{"formula": "Ru-Ga-Al compound Ru5GaAl4", "sg": "#123", "case": "ruthenium-99 Mössbauer spectra", "xc": "r²SCAN", "mean isomer shift against Ru metal [mm/s]": -0.42}
{"formula": "Sc-Fe-Al compound ScFe4Al8", "sg": "#139", "xc": "r²SCAN", "net moment [μB per atom]": 0.51}
{"formula": "C15H13ClN4O2", "sg": "#2", "xc": "r2SCAN+rVV10", "volume [Å³ per atom]": 10.3}
{"formula": "Ba6AsSe3S2", "sg": "#12", "xc": "r2SCAN+rVV10", "electron density of states mass [m_e]": 12, "effective density of conduction states at 300 K [per cm³]": 1.1e+21, "distance to the next conduction band of its spin [eV]": 1.22, "hole mass [m_e]": 3.6, "hole density of states mass [m_e]": 5.5, "effective density of valence states at 300 K [per cm³]": 3.2e+20}
{"formula": "barium silver scandium oxide (Ba2AgScO4)", "sg": "#123", "xc": "r2SCAN shifted to the HSE06 gap", "refractive index at 589 nm (across c)": 2.12, "refractive index at 589 nm (along c)": 2.20}
{"formula": "Zr2ZnSi", "sg": "P21/m", "xc": "r²SCAN", "states at the Fermi level per eV per atom of its element (Zr 4d)": 1.03, "states at the Fermi level per eV per atom of its element (Zn 3d)": 0.028, "states at the Fermi level per eV per atom of its element (Si 3p)": 0.082}
{"formula": "Ni-Au-Bi compound NiAuBi2", "sg": "#164", "xc": "r²SCAN", "electrons per atom (filled shells, Bi 6p)": 3.3, "band centre from the Fermi level (filled shells, Bi 6p) [eV]": -3.35}
{"formula": "Y-Mg-Pt-Ag compound Y3Mg3Pt2Ag", "sg": "#189", "xc": "r²SCAN", "width of hyperbolic range [eV]": 0.00, "mean interband ε2 from 800 to 2500 nm": 41}
{"formula": "Ta2Co2RuIrZn2", "sg": "P-4m2", "xc": "r²SCAN", "absorption of a small sphere in water (400 to 700 nm) [μm²/μm³]": 8.3, "absorption of a small sphere in water (700 to 1350 nm) [μm²/μm³]": 4.2}
{"formula": "lanthanum aluminum germanide (LaAl3Ge3)", "sg": "#148", "xc": "r²SCAN", "interband onset [eV]": 0.80, "sunlight absorbed by an opaque piece [%]": 53, "daylight through a 10 nm film [%]": 24, "width of hyperbolic range [eV]": 0.00, "mean interband ε2 from 800 to 2500 nm": 8.3}
{"formula": "Rb2U(PO4)2", "sg": "#147", "xc": "r2SCAN+U", "nearest neighbours (P–O) [Å]": 1.51, "nearest neighbours (U–O) [Å]": 2.26, "nearest neighbours (Rb–O) [Å]": 2.79}
{"formula": "thallium tin fluoride (Tl2SnF4)", "sg": "#11", "xc": "r2SCAN with spin–orbit coupling", "valence spin splitting [meV]": 0.00, "valence spin splitting coefficient α [eV Å]": 0.00, "conduction spin splitting [meV]": 0.00, "conduction spin splitting coefficient α [eV Å]": 0.00}
{"formula": "Sc2Ir5GeB2", "sg": "#127", "xc": "r²SCAN", "mean interband ε2 from 800 to 2500 nm": 20}
{"formula": "Sr3IrO6", "sg": "R-3", "xc": "r²SCAN", "electron density of states mass [m_e]": 5.3, "effective density of conduction states at 300 K [per cm³]": 3.1e+20, "distance to the next conduction band of its spin [eV]": 0.04, "distance to the conduction bottom of the other spin [eV]": 0.08, "hole mass [m_e]": 5.4, "hole density of states mass [m_e]": 2.9}
{"formula": "Ba-Cu-Al compound Ba12Cu6Al", "sg": "#204", "xc": "r²SCAN", "elastic constant (C11) [GPa]": 28.2, "elastic constant (C12) [GPa]": 6.6, "elastic constant (C44) [GPa]": 8.3}
{"formula": "Sn5As4Se", "sg": "#12", "xc": "r²SCAN", "plasma frequency [eV]": 7.19, "rms Fermi velocity [×10⁵ m/s]": 10.8, "resistivity times mean free path [×10⁻¹⁶ Ω m²]": 10.6, "lowest plasma frequency [eV]": 7.04, "highest plasma frequency [eV]": 7.38, "resistivity times mean free path along best axis [×10⁻¹⁶ Ω m²]": 10.2}